First-principles data

1. Tl2SiCl6 [Fm-3m]: r2SCAN+rVV10 computed least direct gap 3.46 eV
2. PbLuAuSe3 [No. 63]: hybrid DFT (HSE06) computed least direct gap 1.64 eV
3. defect chalcopyrite cadmium indium telluride [No. 82]: HSEsol computed least direct gap 1.65 eV, density 5.84 g/cm³, energy above competing phases -18 meV/atom; vs observed: smallest direct gap = 1.25 eV, density = 5.88 g/cm³ (tetragonal)
4. Cu2ZrCl6 [P-3]: HSE06+D3 computed least direct gap 3.15 eV, density 3.55 g/cm³